Computed values

Formula, Case, Theory, Remark, QCC C_Q for Zn-67 [MHz]
amorphous oxide with a metal composition of In:Ga:Zn = 1:1:4, "Zn atom (bonded to 4 O; 2.90 Å from the defect) at an O vacancy with one H 2.9 Å away (charge -1; as H on metal; the missing O was bonded to 4 Zn; the metals nearest to the vacant site are Zn at 1.1 Å, Zn at 1.6 Å, Zn at 2.2 Å, Zn at 3.2 Å and Zn at 3.3 Å)", HSE06 on r2SCAN geometries, "such values missed their lab check; a learned potential made the glass; metals trap two of the electrons, and in HSE06 such forms are almost never as stable as charge +1; includes a lasting rearrangement of the glass", 20.2
amorphous gallium zinc oxide with an atomic Ga:Zn ratio of 1:2, "Zn atom (bonded to 4 O; 3.30 Å from the defect) at an O vacancy holding two H (charge +2; as one H on metal and a hydroxyl; the missing O was bonded to 1 Ga and 3 Zn; nearest metals Zn at 1.7 Å, Zn at 2.0 Å, Zn at 2.9 Å, Ga at 3.0 Å and Zn at 3.1 Å)", HSE06 on r2SCAN geometries, such values missed their lab check; a learned potential made the glass; includes a lasting rearrangement of the glass, -25.9
amorphous In-Ga-Zn oxide (In:Ga:Zn = 2:1:3), "Zn atom (bonded to 4 O at 1.87 to 2.04 Å) (the lower in coupling of 2 such), defect-free, quenched sample 7", HSE06 on r2SCAN geometries, such values missed their lab check; a learned potential made the glass, -28.6
amorphous oxide with a metal composition of In:Ga:Zn = 1:3:6, "Zn atom (bonded to 4 O at 1.89 to 2.10 Å) (the lower in coupling of 2 such), pristine, quenched model 8", HSE06 on r2SCAN geometries, such values missed their lab check; a learned potential made the glass, -19.7